Calculated properties

* fcc Cu Σ27(115)[11̄0] symmetric tilt grain boundary with a solute Mg atom, 1.00 nm² per solute atom: RPBE (remark: the same calculation in r2SCAN missed its lab check) segregation energy at the most stable site, relative to a substitutional site in bulk Cu (negative = favorable segregation) -0.43 eV
* bromine at the coincidence interface joining Cu(111) to bcc Ta(110), solute on the most open Cu site, 0.78 nm² per solute atom, 14:10 surface-cell match, 10.2° rotation, Ta strain 3.1% and -2.7%: r²SCAN (remark: not checked against measurements; an idealized interface, with no sites tried inside the Ta) solute segregation energy, referenced to a substitutional site in bulk Cu (negative values favour segregation) -0.79 eV